Crystal	System	Theory	Remark	Result
vacuum-separated ZrO2 (110) slab containing 12 cation planes and constructed from the cubic structure (space group Fm-3m)	uncovered surfaces, symmetry kept fixed	r2SCAN+rVV10	the same calculation in HSE06 missed its lab check; keeps its phase only while its symmetry is held; the k-mesh can miss a band edge	ionisation energy (from the bulk band edge, mean of both faces) 5.62 eV
a free-standing (100) film of 6 cation layers cut from monoclinic (P21/c) Hf0.5Zr0.5O2	Hf and Zr in alternate planes, bare	r2SCAN+rVV10	the same calculation in HSE06 missed its lab check; the k-mesh can miss a band edge	ionisation energy (from the bulk band edge, mean of both faces) 7.83 eV
t-HfO2 (110) slab in vacuum (P42/nmc, 6 cation layers)	2 oxygen per 26 Å² of each face exchanged for 2 fluorine apiece, indices for lattice parameters 3.6, 3.6 and 5.2 Å	HSE06 on r2SCAN+rVV10 geometries	this method missed its lab check; it may have no barrier to the lower form; only metastable; the k-mesh can miss a band edge	ionisation energy (from the bulk band edge, mean of both faces) 9.09 eV
a free-standing (10-10) film of 6 cation layers cut from wurtzite (P63mc) ZnO	2×1 cell, with 2 NH3 taken up on each face per 34 Å² cell	one-shot HSE06 on r2SCAN+rVV10 orbitals and geometries	not checked against measurements; sensitive to the arrangement of H; the k-mesh can miss a band edge	ionisation energy (mean of both faces) 5.64 eV; electron affinity (mean of both faces) 2.75 eV; calculated band gap (counting any surface states) 2.91 eV
free-standing α-PbO2-type (Pbcn) TiO2(001) slab with 4 cation layers	indices in the a, b, c = 4.5, 5.5, 4.9 Å setting, adsorbate-free	one-shot HSE06 on r2SCAN+rVV10 orbitals and geometries	this method missed its lab check; the k-mesh can miss a band edge	ionisation energy (from the bulk band edge, mean of both faces) 8.13 eV